Calculated properties

Crystal & Space group & Case & Functional & Remark & Result \\
\hline
boron monoarsenide & F-43m & Sc solute atom at an B lattice site, coherent TB on (111),, rotation twin, q = 0 & r²SCAN (VASP) & - & Bader charge of Sc at the site nearest the fault plane 1.5 e; minimum Sc–As separation for the site nearest the fault plane 2.398 Å; distance of the Sc atom from its nominal position when occupying the site nearest the fault plane 1.03 Å; QTAIM charge of Sc at a site remote from the fault 1.5 e; minimum Sc–As distance far from the fault plane 2.397 Å; off-site shift Δr(Sc) at a site remote from the fault 1.03 Å \\
α-cristobalite SiO$_2$(101) surface with 4.9 single silanol groups per nm² & - & band of the bend of OH bonded to Mg and Si (mixed with the motion of the slab's own bonds; one mode per cell) at the reacting site after the step Mg-O-H* + Hf(NMe2)4 → Mg-O-Hf(NMe2)3* + HNMe2 (earlier: MgCp2 binds at O-H and loses Cp as CpH, then H2O replaces the grafted group's Cp with OH, releasing CpH), cell area 1.6 nm² & r²SCAN+rVV10 & such values missed their lab check in r2SCAN+rVV10; the product may have lower forms & harmonic frequency ω 1033 cm^-1 \\
amorphous multicomponent oxide with In, Ga and Zn cations in a mole ratio of 1:3:6 & - & Zn atom (neighbours O at 1.88, 1.97 and 2.10 Å; H at 1.64 Å; nearest metal Zn at 2.64 Å; 1.61 Å from the defect) at an O vacancy holding one H (charge +1; as H on metal; the missing O was bonded to 1 Ga and 3 Zn; nearest metals Zn at 1.6 Å, Ga at 2.3 Å, Zn at 2.5 Å, Ga at 3.0 Å and Zn at 3.2 Å) & r²SCAN ΔSCF & not checked against measurements; a learned potential made the glass; without the cell's charged background, about 0.2 eV higher per unit of positive charge & Zn 2p chemical shift in binding energy, referenced to the average of all Zn sites in the defect-free film 0.27 eV \\
aqueous cleavage of the Si-H bond of Si-H on the dimer of a nine-atom cage cut from Si(100) and capped with H (a cluster model of silicon) by OH⁻ with N(CH3)4⁺ & - & microsolvated by 3 additional H2O, c(preassociated etchant) = 1 mol/L, associative path & ωB97M-V/C-PCM//B3LYP-D4 & this method missed its lab check; the change with temperature is unreliable & log10 of the Eyring rate constant per bond (s⁻¹) at 80 °C and 1 M preassociated etchant 2.7 \\
aluminium arsenide & F-43m & sheared along [11-2] on the (111) plane with hydrostatic pressure held at 4 GPa, remaining stresses relaxed, stress and strain referenced to the hydrostatically compressed crystal & r2SCAN & - & change in volume when sheared to 1.4% strain 0.0 %; change in volume when sheared to 3.5% strain 0.0 %; change in volume when sheared to 7% strain -0.2 %; change in volume when sheared to 10.5% strain -0.4 %; change in volume when sheared to 14% strain -0.7 %; change in volume when sheared to 17.5% strain -1.1 % \\
non-crystalline Ga-Zn oxide of metal composition Ga:Zn = 2:1 & - & O atom (bonded to 2 Ga and 1 Zn; 2.54 Å from the defect) at interstitial H (charge -1; as H on metal; nearest metals Ga at 1.5 Å, Zn at 2.4 Å, Ga at 2.5 Å, Ga at 2.9 Å and Ga at 3.3 Å) & r2SCAN & not checked against measurements; a learned potential made the glass; usually not the lowest form at this charge; without the cell's charged background, about 0.2 eV higher per unit of positive charge; with the core hole its sign may differ & initial-state O 1s core-level binding energy shift relative to the O average in the defect-free film 0.03 eV; O 1s BE shift (initial state only, same atom, defective minus pristine) -0.16 eV \\
originally adsorbate-free Si(100) with buckled dimer rows in p(2×2) order, with 6.8 N nm⁻² added by adsorption & - & reaction N(g) → N(surface), 1.18 nm² surface cell & r²SCAN+rVV10 & this method missed its lab check on metals; a rebuilt layer, which a real surface needn't reach & mean energy of reaction for building up this coverage from zero -6.20 eV \\
GaAlAs$_2$ (P-4m2) doped with carbon to 6.8×10²⁰ cm⁻³ (3.12% of the arsenic sites) & - & chemically ordered alloy, periodic neutral impurities, r2SCAN lattice of the undoped host, spin-orbit coupling neglected & r2SCAN & not checked against measurements & doped-to-undoped band velocity ratio at the Fermi surface, corrected for supercell band folding 0.97; spectral weight retained by the unfolded band at E$_F$ 96 %; C contribution to the band at the Fermi level 1.6 %; host band weight on the substitution site before doping (at the Fermi surface) 2.4 % \\